## Al,Ta co-doped antipolar orthorhombic Pbca Hf₀.₅Zr₀.₅O₂ with 6.25% Al and 6.25% Ta on the cation sites, clamped to the polar phase's (001) plane at 0% biaxial strain, in its own lowest orientation, one quasi-random Hf14Zr14Al2Ta2O64 cell
HSE06 on r2SCAN+rVV10 geometries results
remark: not checked against measurements
highest filled level relative to the polar Pca21 film's (aligned at the anions): -0.05 eV
lowest empty level relative to the polar Pca21 film's (aligned at the anions): -0.14 eV

## antipolar orthorhombic (Pbca) ZrO2 with La on 6.25% of the cation sites and compensating vacancies on 1.56% of the O sites, clamped to the polar phase's (001) plane at -3% biaxial strain, in its own lowest orientation, one quasi-random Zr30La2O63 cell
HSE06 on r2SCAN+rVV10 geometries results
remark: not checked against measurements
highest filled level relative to the polar Pca21 film's (aligned at the anions): -0.11 eV
lowest empty level relative to the polar Pca21 film's (aligned at the anions): -0.18 eV

## Ga-doped polar orthorhombic Hf₀.₅Zr₀.₅O₂ (Pca2₁) with Ga on 12.5% of cation sites and charge-compensating vacancies on 3.12% of O sites, clamped to the polar phase's (111) plane at 0% biaxial strain, in its own lowest orientation, one quasi-random Hf14Zr14Ga4O62 cell
HSE06 on r2SCAN+rVV10 geometries results
remark: not checked against measurements
highest filled level relative to the polar Pca21 film's (aligned at the anions): 0.00 eV
lowest empty level relative to the polar Pca21 film's (aligned at the anions): 0.01 eV

## monoclinic Hf₀.₅Zr₀.₅O₂, space group P21/c, clamped to the polar phase's (101) plane at -3% biaxial strain, in its own lowest orientation, one quasi-random Hf16Zr16O64 cell
HSE06 on r2SCAN+rVV10 geometries results
remark: not checked against measurements; the monoclinic phase is strongly distorted
highest filled level relative to the polar Pca21 film's (aligned at the anions): -0.06 eV
lowest empty level relative to the polar Pca21 film's (aligned at the anions): 0.07 eV

## Ba-doped polar orthorhombic ZrO₂ (Pca2₁) with Ba on 6.25% of cation sites and charge-compensating vacancies on 3.12% of O sites, clamped to the polar phase's (111) plane at -2% biaxial strain, in its own lowest orientation, one quasi-random Zr30Ba2O62 cell
HSE06 on r2SCAN+rVV10 geometries results
remark: not checked against measurements
highest filled level relative to the polar Pca21 film's (aligned at the anions): 0.00 eV
lowest empty level relative to the polar Pca21 film's (aligned at the anions): 0.00 eV